Calculated properties

Compound & System & Method & Remark & Result \\
\hline
adsorbed CH$_3$CH$_2$I → adsorbed CH$_3$CHI + adsorbed H on Ir(111) bearing 2.5 Me-amd ligands per nm² & 1.61 nm² cell, Me-amd: N,N'-dimethylacetamidinate & RPBE//rev-vdW-DF2 & not checked against measurements & reaction energy for separately adsorbed reactants and products 0.64 eV \\
otherwise clean germanium (001)-(2×1) surface & reaction AlCl2* → AlCl* + Cl* (decomposition of an adsorbed fragment; the group's Cl moves to a surface Ge atom that is bonded to its site, and its Al atom bonds to a surface Ge atom that is two bonds from its site) at neighbouring atoms of two dimers in one row (Ge-AlCl2 and Ge-Cl), in-plane supercell area 2.56 nm² & rev-vdW-DF2//r2SCAN+rVV10 & not checked against measurements; a state with two lone dangling bonds may have a lower, spin-polarized form; the surface rearranged as it relaxed & reaction energy 1.23 eV \\